* Ra2TeH2 (space group I4/mmm): HSEsol calculated smallest direct gap 2.438 eV